Computed values

* gaseous Hf(NMe2)3(OSiH3), name: tris(dimethylamido)(siloxo)hafnium: ωB97X-D3(BJ) net atomic charge of hafnium in the Hirshfeld scheme 0.75 e, q_Hirshfeld per NMe2 ligand -0.14 e, Hirshfeld charge on the siloxide ligand -0.32 e
* NH3 on the Sc/Si-terminated ScSi(010) surface (c < a < b setting): RPBE//rev-vdW-DF2 (remark: the same calculation in rev-vdW-DF2 missed its lab check on binding energies) G_ads (harmonic), 10 Pa, 200 °C 0.40 eV, G_ads (harmonic), 10 Pa, 300 °C 0.61 eV, G_ads (harmonic), 10 Pa, 400 °C 0.81 eV
* a-Si4O5N2, one Cl2 molecule, at one cell's bottleneck, in a ring of 7 Si, 3 N and 4 O atoms, centred 2.13 Å from the nearest atom of the undisturbed glass, closest contact Cl to O 2.57 Å: PBE0-D3(BJ) on r2SCAN+rVV10 geometries (remark: not checked against measurements; a learned potential made the glass; for the intact gas, which may also react with the glass) bottleneck energy of the easiest permeation path through the glass, relative to the permeant in vacuum 4.18 eV, migration barrier from the lowest-energy site to the highest saddle point on the most favorable path through the glass 4.13 eV
* OH-covered a-Ta2O5 with 4.7 OH nm⁻², reaction O-H* + O-AlCl2* → (O)2AlCl* + HCl (later ligand exchange; following O-H* + AlCl3 → O-AlCl2* + HCl; the grafted Al is bonded to one O and two OH of the surface), A = 1.27 nm² per surface cell: ωB97M-V//r2SCAN+rVV10 (remark: r2SCAN+rVV10 missed its lab check on barriers; one patch of a glass that a learned potential made) activation energy 1.18 eV, Ea,rev (from adsorbed products) 0.04 eV, overall energy barrier including desorption (largest rise from any state to a later one) 1.43 eV
* amorphous In-Ga-Zn oxide (In:Ga:Zn = 1:3:6), O atom (neighbours Zn at 1.87 Å (which has 4 O), Zn at 1.90 Å (4 O), Zn at 1.93 Å (4 O); 2.41 Å from the defect) at an O vacancy holding one H (charge +1; as H on metal; the missing O was bonded to 1 Ga and 3 Zn; nearest metals Zn at 1.7 Å, Zn at 2.1 Å, Ga at 2.7 Å, Zn at 2.7 Å and Ga at 3.5 Å): LAK ΔSCF on r2SCAN geometries (remark: not checked against measurements; a learned potential made the glass; without the cell's charged background, about 0.2 eV higher per unit of positive charge) ΔBE(O 1s) relative to the O mean in the defect-free film -0.24 eV
* the aqueous conversion of [Hg(C2H4NO2)(OH)] (T-shaped, singlet, ligand bound by 1 amine N and 1 carboxyl O) to [Hg(C2H4NO2)(OH)(H2O)] (seesaw, singlet, ligand bound by 1 amine N and 1 carboxyl O), balanced by liquid water; ligand, in any protonation state: glycinate: ωB97M-V/SMD//B3LYP-D4 with 12 explicit outer waters and a learned potential's vibrations (remark: not checked against measurements; unsure by about 10 kJ/mol) ΔG°(25 °C) 4.0 kJ mol⁻¹
* initially bare Ge(100), with buckled dimers (p(2×2)), after adsorbing 6.3 N per nm², removal of one surface atom as Ge(g), 1.28 nm² cell: RPBE//r2SCAN+rVV10 (remark: not checked against measurements; a rebuilt layer, which a real surface needn't reach; an upper bound) energy of removal at the most favourable site found, using surface ligands where any are needed 3.67 eV
* hydroxyl-terminated wurtzite ZnO(0001) with bridging OH at a surface density of 5.6 nm⁻², C atom (in C7H19N2Sn; bonded to 3 H and C; one of 2 alike) of the adsorbed product of the step O-H* + Sn(iPr)(NMe2)3 → O-Sn(iPr)(NMe2)2* + HNMe2, adsorbate coverage of 0.92 per nm²: r2SCAN ΔSCF on r2SCAN+rVV10 geometries (remark: its lab check passed, but had no case like this; the slab has an unscreened polarization field; the slab's own field lowers the top's lines by roughly 0.2 eV against the substrate's; the product may have lower forms) BE(C 1s) relative to E_vac of the surface prior to adsorption (single-line experimental calibration) 288.90 eV
* CHCHCCH(O)CH2CH2CCH adsorbed on Rh(100): optB88-vdW//rev-vdW-DF2 (remark: the same calculation in rev-vdW-DF2 missed its lab check) formation energy (gas-phase references: CH4, H2O, H2) 6.23 eV
* NH2/NH-terminated β-Si3N4(0001) (6.0 NH2/nm², 6.0 NH/nm²), etch step (*N)HfF3 + HF(g) + H2O(g) → *NH + HfF4(g) + H2O(g) (HF breaking the last Hf-N back bond, with H2O as the proton's relay; once the site has reacted with 2 HF; Hf in place of the reacting Si atom; the site also has a dative bond to *NH2), simulation cell of 1.50 nm²: r2SCAN+rVV10 highest occupied orbital energy of the initial slab on the absolute vacuum scale -5.10 eV, E_LUMO (slab, before reaction, vs. vacuum) -0.98 eV, slab HOMO energy vs. vacuum after reaction, with any gas-phase product removed -4.27 eV, lowest unoccupied orbital energy ε_LUMO of the slab relative to E_vac (post-step, any volatile product removed) -0.56 eV
* c-silicon, point defect W_Si, charge state -1, S = 1/2, approximately D2d symmetry: r2SCAN on HSE06 geometries total spin population on the Si atoms 0.09 electrons, total spin population on the W atoms 0.91 electrons
* wurtzite aluminum nitride in P6_3mc, Hf_Al–Be_Al pair, charge 0, atom: N with 1 Be at 1.84 Å, 2 Al at 1.87 Å and 1 Hf at 2.00 Å, 1.8 Å from the defect: DFT (r2SCAN) ground-state partial charge on nitrogen from Bader analysis -2.15 e, defect-induced change in the Bader charge on nitrogen 0.25 e